Calculated properties

Task: estimate the r²SCAN+U result for Pb2FeNbO6 (R3, #146).
Answer: net spin moment 0.00 μB/atom

Task: estimate the r²SCAN result for VOF3 (P21/c).
Answer: net spin moment 0.00 μB/atom

Task: estimate the r²SCAN result for B2AsP (I-42d).
Answer: r2SCAN phonon thermal conductivity in the a direction at 300 K from Boltzmann transport theory 262.92 W/m-K, b-axis lattice thermal conductivity at 300 K from the Boltzmann transport equation with r2SCAN 262.92 W/m-K, κ_ph ∥ c (300 K, BTE, r2SCAN) 263.17 W/m-K, Λ_50 at 300 K (phonon BTE, r2SCAN) 748.6 nm, average lattice thermal conductivity κ_L at 300 K without isotope scattering (Boltzmann transport equation, r2SCAN) 274.21 W/m-K and Γ_4ph/Γ_total of heat-carrying phonons at 300 K (r2SCAN, BTE) 3.4 %

Task: estimate the r²SCAN result for La4IrO7 (C2/m, #12).
Answer: energy width ΔE of the transparent range above the lowest plasmon resonance 0.67 eV, hyperbolic bandwidth 1.19 eV, metric chroma (C*) 3, CIELAB lightness 46, a* -2 and CIE 1976 colour parameter b* -3

Q: What does r²SCAN give for the (001) surface of ZnPt4S5 (I-4m2)?
A: The surface energy per unit area is 0.80 J/m².

Q: What does r²SCAN give for Mg8TiSn7N16 (P1, #1)?
A: The modulus of rigidity (G) is 66 GPa and the E is 170 GPa.

Task: estimate the r²SCAN result for TiV2Cu (P4/nmm, #129).
Answer: formation energy per atom -0.06 eV atom⁻¹

Task: estimate the r²SCAN+rVV10 result for Pb3Sb8S15 (C2/c).
Answer: electron effective mass 0.76 m₀